Calculated properties

| Formula | Space group | Theory | Shear modulus [GPa] | Young's modulus [GPa] |
|---|---|---|---|---|
| orthorhombic lanthanum thorium nickel nitride (LaThNiN) | Cmcm | LDA | 50 | 129 |